First-principles data

With DFT (r2SCAN), we obtain for Ba3CaAl8O16 (P-31m) a bulk modulus of 105 GPa.

Calculations on Pt3Rh6Se16 (P2/m) with r2SCAN+rVV10 yield a bulk modulus of 62 GPa.

Calculations on MgAl3SnN5 (P2_1) with DFT (r2SCAN) yield a bulk modulus of 177 GPa.

Calculations on Tl2Zn3Se4 (Ibam) with DFT (r2SCAN) yield a bulk modulus of 33 GPa.

Calculations on Th2ScSi2 (P4/mbm) with DFT (r2SCAN) yield a bulk modulus of 95 GPa.

Calculations on ordered In0.25Al0.75Sb (Pmn2_1) with DFT (r2SCAN) yield a bulk modulus of 53 GPa.

Calculations on W35C36 (Cm) with DFT (r2SCAN) yield a bulk modulus of 383 GPa.

With r2SCAN+rVV10, we obtain for Na3AlTe3 (Pnma) a bulk modulus of 24 GPa.

With r2SCAN+rVV10, we obtain for LiSrAs (Pnma) a bulk modulus of 44 GPa.

Calculations on Cs2SnS3 (C2/m) with r2SCAN+rVV10 yield a bulk modulus of 17 GPa.

Calculations on Th3W4N12 (Im-3) with DFT (r2SCAN) yield a bulk modulus of 265 GPa.

With DFT (r2SCAN), we obtain for W2Ni15AlSb2 (R-3m) a bulk modulus of 215 GPa.